First-principles data

According to HSE06 + Boltzmann transport with a constant mean free path, Bi2 Ge3 Te6 in #160 (r2SCAN structure) (remark: the same calculation in r2SCAN missed its lab check; without dispersion, so weakly bound layers or chains may lie too far apart; its Fermi surface is small, so slight doping could change this greatly; it has a gap, or nearly one, in some functional, so may be no metal; this method found a gap on its coarse mesh, which may be false) has a Hall carrier density at 295 K from the absolute value of the average Hall coefficient of 0.0110 ×10²² cm⁻³ and a Hall mobility per nm of mean free path at 295 K of 14.3 cm2/V·s.
At the DFT-HSE06 level, two H trapped at one O vacancy in amorphous In–Ga–O with an In:Ga cation ratio of 1:5 (mean over sites, Fermi level at the conduction band minimum, against ½O2 and ½H2) (remark: a learned potential made the glass; not checked against measurements) shows a formation energy at charge +2 of 4.04 eV and a formation energy at charge 0 of 4.10 eV.
According to HSE06 on r2SCAN geometries, an O atom (bonded to 2 Ga and 1 Zn; 2.69 Å from the defect) at an O vacancy holding one H (charge -1; as H on metal; the missing O was bonded to 1 In, 2 Ga and 1 Zn; nearest metals Zn at 1.6 Å, In at 2.0 Å, Ga at 2.3 Å, In at 3.2 Å and Ga at 3.4 Å) in amorphous InGaZnO4 of low density (5.24 g/cm³) (remark: such values missed their lab check; a learned potential made the glass; it may ionize in a larger cell; metals trap two of the electrons, and in HSE06 such forms are almost never as stable as charge +1) has a C_Q(¹⁷O) of 4.85 MHz.
At the DFT-r2SCAN level, the 96 O atoms in amorphous indium gallium zinc oxide with an atomic ratio of In:Ga:Zn = 1:3:2 (defect-free, quenched sample 1) (remark: not checked against measurements; a learned potential made the glass) shows an initial-state O 1s BE shift vs. the overall O mean, averaged over the 27 atoms with 2 Ga and 1 Zn nearest neighbors of -0.06 eV, an initial-state O 1s BE shift vs. the overall O mean, averaged over the 4 atoms with 2 Ga and 2 Zn nearest neighbors of 0.42 eV, an initial-state O 1s core-level shift (CLS) from the mean binding energy of all O sites, averaged over the 8 with 3 Ga nearest neighbours of 0.25 eV, an initial-state O 1s BE shift vs. the overall O mean, averaged over the 4 atoms with 1 Ga and 2 Zn nearest neighbors of -0.16 eV, an initial-state O 1s BE shift vs. the overall O mean, averaged over the 3 atoms with 1 Ga and 3 Zn nearest neighbors of 0.18 eV and an initial-state O 1s BE shift vs. the overall O mean, averaged over the 4 atoms with 2 In and 1 Ga nearest neighbors of -0.15 eV.